{"compound": "amorphous In-Ga oxide (In:Ga = 2:1)", "system": "In atom (bonded to 6 O; 2.63 Å from the defect) at interstitial H (charge +1; as a hydroxyl; nearest metals Ga at 2.4 Å, In at 2.6 Å, Ga at 2.7 Å, In at 2.7 Å and Ga at 2.8 Å)", "method": "HSE06 on r2SCAN geometries", "remark": "such values missed their lab check, which had only other elements; a learned potential made the glass", "C_Q (e²qQ/h) of ¹¹⁵In [MHz]": 186}
{"compound": "bare buckled-dimer Ge(100)-p(2×2) + F (9.4 nm⁻²)", "system": "recoil ejection of GeF from the surface, single-trajectory result for a 5.927 eV outward normal recoil of the whole GeF group, 2 Ge-Ge and 2 Ge-F bonds to the surface, Ge 1.73 Å below the highest atom, 1.28 nm² cell at 0 K", "method": "r2SCAN molecular dynamics", "local moment μ(GeF) (within atomic spheres, t = 150.38 fs) [μ_B]": 0.16, "local moment μ(GeF) (within atomic spheres, t = 179.8 fs) [μ_B]": 0.21, "local moment μ(GeF) (within atomic spheres, t = 212.49 fs) [μ_B]": 0.24}